Calculated properties

1. tetragonal GaCu2AgTe4 [I-42m, #121], biaxial ε∥ = +2%, (001) plane: DFT (PBEsol) mean density of states in a window of roughly ±0.2 eV centred on EF 0.565 states/eV per atom, E_strain 2.903 meV/atom, average of the two in-plane principal stresses (tension taken as positive) 0.947 GPa
2. hexagonal AuMgBa [P-62m, #189]: SevenNet-0 (machine-learned potential) (remark: doubtful: it relaxed to a cell whose proportions differ from the given one's by over 8%) K0 28 GPa
3. tetragonal Al2V [I4/mmm, #139]: DFT (PBEsol) (remark: not the ground state) volume 14.5 Å³ per atom
4. InAlB2P4 [P3m1]: vdW-DF-C09 mean density of states in a window of roughly ±0.2 eV centred on EF 0.106 states/eV per atom